thermal ALD of TiSi2 on Si-terminated C54-TiSi2(111) from Ti(CH3)2Cp2, then SiH4, then H2, doses: 10 Pa for 2 s then 100 Pa for 10 s then 100 Pa for 10 s, with 5 s purges by a mean-field microkinetic model on r²SCAN+rVV10//rev-vdW-DF2 (worse than guessing on published processes) (remark: this model missed its lab check; the model has no sink for the precursor's carbon, so any that stays limits growth; saturation is unsure, as dense layers rebuild the surface; no growth of TiSi2, with solid SiC favoured; that may be false, as this functional puts deposition too far uphill) => net Si growth per cycle (100 °C) 0.00 atoms/nm², net Ti growth per cycle (100 °C) 0.00 atoms/nm², net Si growth per cycle (200 °C) 0.00 atoms/nm², net Ti growth per cycle (200 °C) 0.00 atoms/nm², net Si growth per cycle (300 °C) 0.00 atoms/nm², net Ti growth per cycle (300 °C) 0.00 atoms/nm²
clean anatase TiO2(101), etch step *OH + *OH → *O + H2O(g) (H2O forming from OH and a neighbouring OH; once the site has reacted with 2 HF), surface area of 1.16 nm² per cell by RPBE//r²SCAN+rVV10 (remark: not checked against measurements; a better way to the gas may need less; the initial surface may have a lower form) => overall barrier (largest rise from any state to a later one, desorption included) 0.70 eV
amorphous HfO2 with 6.7 OH per nm², reaction [C2H3O2]* + Hf(MeCp)2Me2 → Me* + [C2H3O2]Hf(MeCp)2Me* (Hf(MeCp)2Me2 = dimethylbis(methylcyclopentadienyl)hafnium) at a full inhibitor layer of acetic acid (bound by AcOH + OH* → C2H3O2* + H2O; 6.7 per nm²), less one molecule per cell,, 1.19 nm² cell, gas at 10 Pa by transition-state theory on ωB97M-V//r²SCAN+rVV10 (remark: not checked against measurements; one patch of a glass that a learned potential made; with estimated vibrations) => log10 of the rate constant of the reaction from the adsorbed state in s⁻¹ (250 °C) -3.2
CCH2CHC on Ir(211) by RPBE//rev-vdW-DF2 (remark: the same calculation in rev-vdW-DF2 missed its lab check) => formation energy (against CH4(g) and H2(g)) 4.63 eV
amorphous In-Zn oxide (In:Zn = 1:5), Zn atom (bonded to 4 O; 3.56 Å from the defect) at an O vacancy (charge +2; the missing O was bonded to 4 Zn; nearest metals Zn at 1.9 Å, Zn at 2.3 Å, Zn at 2.3 Å, Zn at 2.6 Å and Zn at 3.1 Å) by r2SCAN (remark: not checked against measurements; a learned potential made the glass; without the cell's charged background, about 0.2 eV higher per unit of positive charge; with the core hole its sign may differ) => initial-state Zn 1s binding-energy shift (relative to its element's mean in the defect-free film) -0.29 eV, initial-state Zn 1s binding-energy shift (relative to the same atom without the defect) -0.14 eV
zinc-blende GaP (space group F-43m), interstitial O, charge -2, no free-carrier scattering, 1e20 defects/cm³ by r²SCAN + T-matrix and Boltzmann transport (remark: this method missed its lab check on dopants that give free carriers; the defect's scattering is probably a little low) => reduction of the lattice thermal conductivity at 300 K 62 %, added thermal resistivity at 300 K 16 m K/kW
InGaZnO4 (space group P2/m), vacancy of Zn, with its cations ordered, net spin 0 μB at charge 0 and 1 μB at charge -1, in a metastable form at charge 0 by HISS (remark: one charge is never the lowest (negative U); may be a broken-symmetry spin state; such values missed their lab check) => relaxation energy (charge 0, from the geometry of charge -1) 1.15 eV, Huang Rhys factor (charge 0, from the geometry of charge -1) 37, effective phonon energy (charge 0, along the 0/-1 configuration coordinate) 27 meV, relaxation energy (charge -1, from the geometry of charge 0) 1.37 eV, Huang Rhys factor (charge -1, from the geometry of charge 0) 40, effective phonon energy (charge -1, along the 0/-1 configuration coordinate) 30 meV
bare W(110), C atom (in C8H24N4Ta; bonded to 3 H and N; C-N 1.46 Å) of reacted Ta(NMe2)5 (split into C8H24N4Ta (on W) and C2H6N (on W)), coverage 0.88 per nm² by r²SCAN+rVV10 (remark: other products may be lower) => shortest bond length C-H 1.10 Å, longest bond length C-H 1.12 Å, height above the adsorbate-free surface's top heavy atom 2.6 Å
amorphous SiO2 with 4.1 OH per nm², F atom (bonded to B; accepting 2 H bonds from O) of intact adsorbed BF3, coverage 0.69 per nm² by r²SCAN+rVV10 (remark: one small patch, and a learned potential made the glass; the surface is metastable, as it has a lower form; at best metastable, as a reacted form is lower) => bond length F-B 1.41 Å, shortest hydrogen-bond length from H to its acceptor (accepted from O) 1.88 Å, height above the adsorbate-free surface's top heavy atom 0.4 Å
the reaction Al(CH3CH(CH2)CH3)2I* → Al(CH3CH(CH2)CH3)I* + CH3CH(CH2)CH3* on Al/Sc-terminated Al3Sc(111) by harmonic transition-state theory on rev-vdW-DF2 (remark: this method missed its lab check on barriers) => log10 of the backward rate constant in s⁻¹ (300 °C, per site at unit coverages) 5.8, log10 of the reaction probability per collision from the gas (300 °C) 0.0
polar Pca2₁ ZrO2 containing Sc on 6.25% of cation sites together with compensating O-site vacancies on 1.56% of O sites, lattice-matched to the polar phase's (001) plane under +2% biaxial strain, own minimum-energy orientation, cation disorder from a single Zr30Sc2O63 SQS by LDA (remark: not checked against measurements) => energy relative to the polar Pca21 film -12.3 meV per formula unit
AlOF in amorphous form, ligand transfer F* + Hacac → acac* + HF, which hands acac to a top Al atom (originally bonded to 4 F and 2 O), surface area of 1.39 nm² per cell by r²SCAN+rVV10 (remark: not checked against measurements; one site of one small amorphous model; other bonds change too; the starting site has a lower form) => reaction energy (from the separated reactants to the adsorbed products, before desorption) 0.55 eV
TiN(001)/a-HfO2/TiN(001) stack, mean line of the regular N atoms inside the electrode in a stack by LAK ΔSCF on r²SCAN geometries (remark: one small model of the interface; the stack has a lower, rebuilt form) => core-level N 1s binding energy (from the Fermi level, calibrated to one measured line) 397.06 eV
single Mo atom on freestanding 1T-SnS2 monolayer with two S vacancies at nearest sites on opposite faces by r²SCAN+rVV10 (remark: this method missed its lab check; a lower state that displaces an atom of the sheet isn't counted) => binding energy (at its deepest site, against the free atom, positive if bound) 5.07 eV, energy relative to bulk Mo (at its deepest site) 0.92 eV, energy relative to an adatom on the pristine sheet (at its deepest site) -1.32 eV
V_O defect in the interface region of a-Al2O3 on a-InGaZn4O7, within a-Al2O3, 3.0 Å beyond interface 2, first shell of 3 Al by r2SCAN (remark: one site in one model; one charge is only metastable; includes a wider rearrangement of the stack; not converged with the cell's size; a lower structure may be missing; the same calculation in HSE06 missed its lab check) => transition level above valence band of amorphous InGaZn4O7 (+2/+1) 2.81 eV, transition level above valence band of amorphous InGaZn4O7 (+2/0) 2.26 eV
C2H4(a) → CH2CH(a) + H(a) on the Ru(10-11) facet by rev-vdW-DF2 => C-H distance in the transition state (breaking bond) 1.53 Å, magnitude of the transition state's imaginary frequency (rigid slab) 896 cm-1, net Bader charge on the adsorbate in the transition state -0.46 e, zero-point correction to the forward barrier -0.14 eV
silicon, substitutional arsenic atom neighboring an interstitial carbon atom, μ_tot(q = 0) = 1 μB, μ_tot(q = -1) = 0 μB by DD-r²SCAN (remark: it has rearranged away from the named sites; from an extrapolated curve; such barriers missed their lab check, and real ones can be far lower) => classical capture barrier from the configuration-coordinate curves (hole capture at charge -1) 2.02 eV
the gas-phase dissociation IrCp(cod) → IrCp + cod, cod: 1,5-cyclooctadiene by ωB97M-V//ωB97X-D3(BJ) (remark: not checked against measurements) => bond dissociation energy at 0 K 5.14 eV
gaseous XeF2⁺, doublet, cation of: xenon difluoride by ωB97X-D3(BJ) => Hirshfeld charge on the Xe atom 1.09 e, Hirshfeld charge on each F atom -0.05 e, Hirshfeld spin population on the Xe atom 0.45, Hirshfeld spin population on each F atom 0.27
zircon-type hafnium silicate, nitrogen at the oxygen position neighboring an interstitial hydrogen atom, charge 0, atom: Hf with 7 O at 2.09 to 2.31 Å, 1 N at 2.17 Å and 1 H at 2.40 Å, 2.2 Å from the defect by r²SCAN ΔSCF (remark: such values missed their lab check, which had only other elements; the frozen core may make Hf's shifts 10 to 20% too large) => core-level Hf 4f binding-energy shift (relative to the perfect crystal) -0.21 eV, initial-state part of the Hf 4f shift (relative to the perfect crystal) -0.17 eV, final-state (screening) part of the Hf 4f shift (relative to the perfect crystal) -0.04 eV
C (space group Fd-3m), interstitial Zn, charge +2, no free-carrier scattering, 1e20 defects/cm³ by PBEsol (partly with r²SCAN force constants) + T-matrix and Boltzmann transport (remark: the same calculation in r2SCAN missed its lab check on dopants that give free carriers; may not be converged in the phonon mesh; from a small supercell, whose images affect the defect strongly) => lattice thermal conductivity at 200 K 371 W/(m K), lattice thermal conductivity at 400 K 296 W/(m K), lattice thermal conductivity at 600 K 288 W/(m K)
Ta(110) (clean surface), O atom (in OH; bonded to H, and to 3 Ta of the surface) of reacted H2O (split into OH (on Ta) and H (on Ta)), at a coverage of 0.81/nm² by PBEsol ΔSCF on r²SCAN+rVV10 geometries (remark: other products may be lower) => core-level O 1s binding energy (from the Fermi level, calibrated to one measured line) 532.84 eV
In-Ga-Zn oxide (amorphous, 2:1:2 metal atomic ratio), In atom (bonded to 5 O; 3.78 Å from the defect) at interstitial H (charge +1; as a hydroxyl; nearest metals In at 2.5 Å, In at 2.7 Å, In at 2.8 Å, Zn at 2.8 Å and In at 2.9 Å) by r2SCAN (remark: such values missed their lab check, which had only other elements; a learned potential made the glass; includes a lasting rearrangement of the glass; the sign means little, as η is near 1) => quadrupole coupling C_Q of ¹¹⁵In 226 MHz, field-gradient asymmetry η 0.95
exchange reaction MoO2I2(g) + Zn(C2H5)2(g) → MoO2(C2H5)I(g) + Zn(C2H5)I(g) by transition-state theory with Eckart tunneling on PBE0-D3(BJ)//ωB97X-D3(BJ) (remark: not checked against measurements) => log10 of the rate constant in cm³ molecule⁻¹ s⁻¹ (100 °C, high-pressure limit) -16.9, log10 of the rate constant in cm³ molecule⁻¹ s⁻¹ (200 °C, high-pressure limit) -16.8, log10 of the rate constant in cm³ molecule⁻¹ s⁻¹ (300 °C, high-pressure limit) -16.7, log10 of the rate constant in cm³ molecule⁻¹ s⁻¹ (400 °C, high-pressure limit) -16.6
H-terminated Ge(001)-(2×1), reaction H* + H* → H2(g) (recombinative desorption) at the two atoms of one dimer (Ge-H and Si-H), A = 2.56 nm² per surface cell by r²SCAN+rVV10 (remark: other bonds change too; the surface rearranged as it relaxed) => zero-point correction to the activation barrier -0.10 eV, zero-point correction to the reaction energy (to the separated products) -0.15 eV
In-Ga-Zn oxide (amorphous, 5:1:3 metal atomic ratio), O atom (neighbours Ga at 1.89 Å (which has 5 O), Zn at 2.06 Å (5 O), In at 2.10 Å (6 O), In at 2.12 Å (5 O)), pristine structure from quench run 3, 1 eV line broadening, absolute energy scale set by the measured peak of ZnO by r²SCAN with half a core hole (remark: not checked against measurements; a learned potential made the glass) => peak cross-section of the O K-edge absorption (1st of 4 peaks) 1.18 Mb, peak cross-section of the O K-edge absorption (2nd of 4 peaks) 0.75 Mb, peak cross-section of the O K-edge absorption (3rd of 4 peaks) 0.72 Mb, peak cross-section of the O K-edge absorption (4th of 4 peaks) 0.69 Mb
Cu native-oxide surrogate, Cu2O(100) with 5.6 bridging OH per square nanometer, reaction Ru(tmm)(CO)3 → Ru(tmm)(CO)2* + CO (Ru(tmm)(CO)3 = tricarbonyl(trimethylenemethane)ruthenium) at a full inhibitor layer of 3-hexyne (bound by hexyne + H* → C6H11*; 2.8 per nm²), less one molecule per cell,, A = 1.43 nm² per cell by HSE06-D3(BJ)//r²SCAN+rVV10 (remark: not checked against measurements) => transition-state energy (relative to the separated reactants) 1.36 eV, activation barrier (from the adsorbed state) 2.26 eV, shift of the transition-state energy by the inhibitor (inhibited less uninhibited surface, each at its best site) 0.34 eV, reaction energy (from the separated reactants to the adsorbed products) 0.93 eV, reaction energy (from the separated reactants to the separated products) 1.26 eV
reaction of NH3 with Ge(OH)3(OSiH3) in water to give SiH3(OH) and Ge(OH)3(NH2), pure water as a continuum only, non-dissociated solutes at 1 mol/L by DLPNO-CCSD(T)/CBS//B3LYP-D4 plus ωB97M-V/SMD solvation (remark: checked against only a few measurements) => Gibbs energy of reaction at 25 °C 22.8 kJ/mol
Hf5NiSn3 (space group P63/mcm), r2SCAN structure by r2SCAN => mean Fermi velocity 3.29 ×10⁵ m/s
2H-tungsten diselenide, interstitial fluorine atom, Δμi = 0 for all elements, relative to the elemental phases by HSE06 (remark: a lower state may be missing; not checked against measurements) => formation energy with Fermi level in mid gap -1.08 eV, most stable charge with Fermi level in mid gap -1 e, formation energy with Fermi level at valence band top (charge -1) -0.32 eV
wurtzite-type Al0.75Sc0.25N doped with zinc on 8.33% of the cation sites and oxygen on 8.33% of the anion sites, 0 GPa, one Al32Sc12Zn4N44O4 quasirandom supercell, lowest of the unconstrained ferroelectric switching paths found, 48 formula units by LDA (remark: not checked against measurements) => switching barrier 80.0 meV per formula unit
gas-phase reaction HfCl3(acac) → HfCl2(acac) + Cl, acac: acetylacetonato by CCSD(T)//PBE0-D3(BJ) (remark: not checked against measurements) => bond dissociation enthalpy at 298 K 412.1 kJ/mol